Simulation summary

NbZr$_{2}$B$_{6}$ (R-3m) by r2SCAN (remark: doubtful: it includes the strain energy of another functional's geometry) -> E$_{mix}$ (ref. ZrB$_{2}$ and NbB$_{2}$, both P6/mmm) -2.180 meV per atom